DFT results

ordered Cs0.5Rb0.5CdBr3 in Fm-3m, no. 225
functional: DFT-LDA
remark: doubtful: it includes the strain energy of another functional's geometry
energy relative to the composition-weighted average of CsCdBr3 and RbCdBr3 in their Pm-3m forms: 0.168 meV atom⁻¹